Simulation summary

Q: What does r2SCAN give for W at the Σ11 (113)[1-10] symmetric tilt grain boundary in bcc Mo (most stable solute configuration, Γ = 1/0.99 atoms/nm²)?
A: The shortest W-Mo distance from the solute is 2.67 Å, the Bader charge of the W solute is -0.14 e and the Voronoi volume of the W solute is 15.6 Å³.